Calculated properties

According to r²SCAN + SOC, n-type carriers in SeS2 (space group #5) has a S at carrier concentration 1e+18 cm⁻³ and T = 600 K of -680 μV/K, a S at carrier concentration 1e+19 cm⁻³ and T = 600 K of -483 μV/K, a S at carrier concentration 1e+20 cm⁻³ and T = 600 K of -297 μV/K and a S at carrier concentration 1e+21 cm⁻³ and T = 600 K of -149 μV/K.